Calculated properties

Formula & Symmetry & Case & Theory & Result \\
\hline
La3Ga2 & #139 & -3% biaxial strain in the (001) plane & DFT-PBEsol & softest optical mode frequency at q = 0 (negative if unstable) 50.54 cm⁻¹ \\
Hf4S7Te & #6 & - & rVV10 & softest optical mode frequency at q = 0 (negative if unstable) 20.97 cm⁻¹ \\
Ag3Cu & #139 & - & DFT-HSE06 & softest optical mode frequency at q = 0 (negative if unstable) 97.61 cm⁻¹ \\
Nb4Ni & #69 & at 12 GPa & DFT-HSE06 & softest optical mode frequency at q = 0 (negative if unstable) 76.32 cm⁻¹ \\
CsCdTlCl6 & #149 & - & MACE-MPA-0 (machine-learned potential) & softest optical mode frequency at q = 0 (negative if unstable) 26.99 cm⁻¹ \\
FeB-type titanium monosilicide & - & +1% biaxial strain in the (001) plane, other dimensions held & DFT-PBEsol & softest optical mode frequency at q = 0 (negative if unstable) 169.5 cm⁻¹ \\
Li5NI2 & Immm & - & PET-OMAD-S (machine-learned potential) & softest optical mode frequency at q = 0 (negative if unstable) 60.12 cm⁻¹ \\
PdAuIn4 & #123 & - & HSEsol & softest optical mode frequency at q = 0 (negative if unstable) 72.12 cm⁻¹ \\
KLaGe2O6 & #44 & - & DFT-PBEsol & softest optical mode frequency at q = 0 (negative if unstable) 34.90 cm⁻¹ \\
VPd & #51 & +1.5% uniaxial strain along [100] & MACE-MPA-0 (machine-learned potential) & softest optical mode frequency at q = 0 (negative if unstable) 67.12 cm⁻¹ \\
LaAuNiZn & #160 & - & DFT-PBEsol & softest optical mode frequency at q = 0 (negative if unstable) 91.88 cm⁻¹; phonon contribution to the basal-plane electrical resistivity at room temperature 15.78 uOhm cm; phonon resistivity ρph parallel to c at room temperature 34.30 uOhm cm; dimensionless electron–phonon coupling λel-ph 0.341; electron mean free path at room temperature 7.417 nm \\
CaAgSeCl & #166 & - & HSE06+D3 & softest optical mode frequency at q = 0 (negative if unstable) 46.24 cm⁻¹ \\
Sc3Ru2Zn & #123 & - & DFT-PBEsol & softest optical mode frequency at q = 0 (negative if unstable) 93.66 cm⁻¹; phonon contribution to the basal-plane electrical resistivity at room temperature 11.73 uOhm cm; phonon resistivity ρph parallel to c at room temperature 13.05 uOhm cm; dimensionless electron–phonon coupling λel-ph 0.361; electron mean free path at room temperature 8.719 nm \\
SrCdAsI & R-3m & - & HSE06+D3(BJ) & softest optical mode frequency at q = 0 (negative if unstable) 32.06 cm⁻¹ \\
chalcopyrite-type zinc tin antimonide & - & +1.2% biaxial strain in the (001) plane & DFT-PBEsol & softest optical mode frequency at q = 0 (negative if unstable) 43.72 cm⁻¹ \\
TaRuIrAl & #47 & - & PET-OMat-S (machine-learned potential) & softest optical mode frequency at q = 0 (negative if unstable) 86.25 cm⁻¹ \\